Task: estimate the rVV10 result for C₆H₃I₃ in #19 (at 3 GPa).
Answer: lowest optical phonon frequency at Γ (imaginary shown as negative) 30.73 1/cm

Q: What does MACE-MPA-0 (machine-learned potential) give for Fe₄Mn₃ in #139?
A: The formation enthalpy is 0.05 eV atom⁻¹.